DFT results

1. Sb-doped a-Ti0.62Si0.38/Si contact sample 2 (dopant on Si site 3, layer 1, coordination: 4 Ti + 3 Si): HSE06 with spin–orbit coupling impurity segregation energy from the bulk -0.604 eV, electron SBH shift -0.249 eV
2. amorphous Ti0.50(Si,Ge)0.50 contact to Si0.5Ge0.5 with Ge replaced by Ga at film site 11 (neighbouring atoms 5 Ti, 2 Ge and 1 Si, sample 11): r2SCAN (VASP, relaxed, force limit: 0.01) impurity segregation energy from the bulk -0.511 eV, electron SBH shift -0.00682 eV, added volume ΔV from the dopant -2.71 Å^3
3. S for Ge in plane 1 (site 4, with 2 Ge and 2 Si as neighbours) at a contact of amorphous Ti0.50(Si,Ge)0.50 on Si0.5Ge0.5, sample 12: PET-MAD (a learned potential, unrelaxed) impurity segregation energy from the bulk -0.868 eV
4. Se for Si in plane 4 (site 1, with 4 Si as neighbours) at a contact of amorphous Ti0.33Si0.67 on Si, sample 1: PET-MAD (a learned potential, unrelaxed) impurity segregation energy from the bulk -0.157 eV
5. Ga-doped a-Ti0.50Si0.50/Si contact sample 15 (dopant on Si site 4, layer 2, coordination: 1 Ti + 4 Si): PET-MAD (a learned potential, unrelaxed) impurity segregation energy from the bulk -0.305 eV
6. a-Ti0.33(Si,Ge)0.67/Si0.5Ge0.5 contact sample 4 with P incorporated on Ge site 4 (layer 3, neighbouring atoms: 1 Ti, 1 Ge, 3 Si): r2SCAN (VASP, relaxed) impurity segregation energy from the bulk -0.295 eV, electron SBH shift -0.353 eV, added volume ΔV from the dopant -0.989 Å^3
7. Se for Si in the film (site 6, with 4 Ti and 2 Si as neighbours) at a contact of amorphous Ti0.50(Si,Ge)0.50 on Si0.5Ge0.5, wide sample 10: PET-MAD (a learned potential, unrelaxed) impurity segregation energy from the bulk -2.11 eV
8. B-on-Si substitution with 2 Ti, 1 Ge and 2 Si neighbours at the a-Ti0.62(Si,Ge)0.38-on-Si0.5Ge0.5 contact (layer 1, site 3, sample 1): PET-MAD (a learned potential, unrelaxed) impurity segregation energy from the bulk -0.413 eV